First-principles data

ωB97X-D3(BJ) run on gaseous LaCl3(SMe2)⁺, doublet, cation of: trichloro(dimethyl sulfide)lanthanum finished: largest Cl–La–S bond angle = 73 degrees